Simulation summary

Task: estimate the RPBE//r2SCAN+rVV10 result for the reaction O-Co(C5H5)* + H2O2 → O-Co(OOH)* + CpH (co-reactant's ligand exchange; following O-H* + CoCp2 → O-Co(C5H5)* + CpH; the grafted Co is bonded to one O and one OH of the surface) on alpha-cristobalite SiO₂ (101) surface, single silanol coverage 4.9 /nm² (slab model with a 1.63 nm² lateral cell) (remark: not checked against measurements; the reference surface isn't in its lowest form; the reference surface relaxed to a lower form; the surface rearranged as it relaxed).
Answer: adsorption energy of the reactant before it reacts (negative values mean binding) -0.62 eV, overall reaction energy, from separated reactants to separated products 0.30 eV, energy change from separated reactants to products still adsorbed on the surface -0.24 eV and desorption energy E_des (gaseous product) 0.54 eV